DFT results

Task: estimate the optB86b-vdW result for NaBr3 (P-1) (remark: doubtful: it includes the strain energy of another functional's geometry).
Answer: formation energy -1.05 eV atom⁻¹

Task: estimate the WC result for CsRbTeSe (P3m1).
Answer: formation energy -0.89 eV atom⁻¹

Q: What does RPA@r2SCAN give for CuGaS2 (R-3m)?
A: The formation energy is -0.60 eV atom⁻¹.

Q: What does PBEsol+D3 give for MgHg5Se4Te2 (P3m1)?
A: The formation energy is -0.31 eV atom⁻¹.

Q: What does rVV10 give for W2O2I7Br (P1)?
A: The formation energy is -1.01 eV atom⁻¹.

Task: estimate the PBEsol result for BaLuCuSe3 (Cmcm).
Answer: formation energy -1.57 eV atom⁻¹

Task: estimate the MS-B86bl result for Zn2Cd2SeTe3 (Amm2).
Answer: formation energy -0.45 eV atom⁻¹

Task: estimate the PET-OMat-S (machine-learned potential) result for Ca2Rh3Al (R-3m).
Answer: formation energy -0.61 eV atom⁻¹